Compound; Case; Theory; Remark; Log10 of the equilibrium fractional coverage by the intact molecule, ignoring reactions (250 °C)
dried amorphous SiO2, with strained, exposed Si and 1.4 free OH per nm²; (tert-butyl)phosphine adsorbed, 1.45 nm² cell, gas at 10 Pa; transition-state theory on r²SCAN+rVV10; "not checked against measurements; one patch of a glass that a learned potential made; the slab has a lower form"; -2.1
Ru (0001), bare; "RuO4 adsorbed on a full inhibitor layer of butanal (bound by butanal → C4H7O* + ½ H2; 3.8 per nm²), less one molecule per cell,, lateral cell area 1.57 nm², under 10 Pa of gas"; transition-state theory on optB88-vdW//r²SCAN+rVV10; "not checked against measurements; its electronic state is in doubt; with estimated vibrations"; 0.0
amorphous Si3N4 with 4.3 NH2 and 4.3 NH per nm²; Si3H8 adsorbed, 1.16 nm² cell, gas at 10 Pa; transition-state theory on HSE06-D3(BJ)//r²SCAN+rVV10; "not checked against measurements; one patch of a glass that a learned potential made; the slab has a lower form"; -6.1
a-HfO2 with an OH site density of 6.7 sites/nm²; "bis(ethylcyclopentadienyl)ruthenium adsorbed on a full inhibitor layer of 3-hexyne (bound by hexyne + H* → C6H11*; 2.5 per nm²), lateral cell area 1.19 nm², under 10 Pa of gas"; transition-state theory on ωB97M-V//r²SCAN+rVV10; "not checked against measurements; one patch of a glass that a learned potential made; with estimated vibrations"; -6.6
a-Al2O3 with an OH site density of 7.2 sites/nm²; 1-hexyne adsorbed, lateral cell area 1.11 nm², under 10 Pa of gas; transition-state theory on HSE06-D3(BJ)//r²SCAN+rVV10; "not checked against measurements; includes a surface proton's move; one patch of a glass that a learned potential made; the slab has a lower form"; -4.5
W (110), bare; "(cyclopentadienyl)tris(dimethylamido)hafnium adsorbed on a full inhibitor layer of ethanethiol (bound by EtSH → C2H5S* + ½ H2; 6.1 per nm²), lateral cell area 1.48 nm², under 10 Pa of gas"; transition-state theory on optB88-vdW//r²SCAN+rVV10; "not checked against measurements; with estimated vibrations"; -10.5
Cu (111), bare; "bis(cyclopentadienyl)ruthenium adsorbed on a full inhibitor layer of aniline (bound by aniline → C6H6N* + ½ H2; 5.4 per nm²), less one molecule per cell,, lateral cell area 1.48 nm², under 10 Pa of gas"; transition-state theory on optB88-vdW//r²SCAN+rVV10; "not checked against measurements; with estimated vibrations"; -6.1